Computed values

At the Boltzmann equation in r2SCAN+U, with Tc's mass set to 186.2 level, Ni34Tc3O40 (I4/mmm, No. 139) (temperature: 300, mass of: Tc, mass: 186.2) (remark: without scattering by spins) shows a mean lattice thermal conductivity at 300 K by the Boltzmann equation in r2SCAN+U, with one element's mass changed of 13.84 W/(m K) and a mean lattice thermal conductivity with one isotope of each element at 300 K by the Boltzmann equation in r2SCAN+U, with one element's mass changed of 13.99 W/(m K).
According to r²SCAN, corundum-type Mg4Ta2O9 (P-3c1) has a density of 6.20 g/cm³, an energy above competing phases of -24 meV/atom and a cohesive energy of 6.32 eV/atom.
At the HSE06 level, Na2CdSnS4 (I-4, No. 82) shows a magnetic moment of 0.00 μB/atom.
According to r2SCAN with the gap of HSE06, with independent particles, BaPb(BO3)2 (R-3) has a film's extinction coefficient k at 193 nm of 0.57 and a film's refractive index n at 193 nm of 1.73.